DFT results

## gas-phase protolytic ligand exchange between HfI₄ and (CH₃)₂NNH₂ forming Hf(CH₃N(CH₃)NH)I3 and HI
r²SCAN-D4//ωB97X-D3(BJ) results
remark: the same calculation in ωB97M-V missed its lab check on activation energies
enthalpy of the singlet transition state for step 2 of 2 relative to the separated reactants at 298 K: -19.4 kJ/mol